We ran HISS on a Si dangling bond (backed by two N and one O) with added CH3 near the interface of Si4O5N2 on Si(001) (1.9 Å into the amorphous Si4O5N2 from interface 1) (remark: one site in one model; the site was built around H, so may be tight; a lower structure may be missing; not checked against measurements) and found that its passivation reaction energy (negative if exothermic) exchanging atoms with graphite and H2 molecules (Fermi level at mid-gap of Si) is -2.09 eV and its passivation energy with CH₄, releasing 1/2 H₂ (negative if exothermic, Fermi level at Si midgap) is -0.64 eV. We ran r2SCAN on a Si dangling bond (backed by two Si and one O) with added CH3 near the interface of SiO2 on Si0.75Ge0.25(001) strained to Si (0.8 Å into the Si0.75Ge0.25 from interface 2) (remark: one site in one model; the site was built around H, so may be tight; a lower structure may be missing; its depth differs with its charge; not checked against measurements) and found that its passivation reaction energy (negative if exothermic) exchanging atoms with graphite and H2 molecules (Fermi level at mid-gap of Si0.75Ge0.25) is -0.73 eV and its passivation energy ΔE_pass with CH₄ as precursor and 1/2 H₂ as by-product (negative = exothermic), E_F at midgap of Si₀.₇₅Ge₀.₂₅ is 0.51 eV.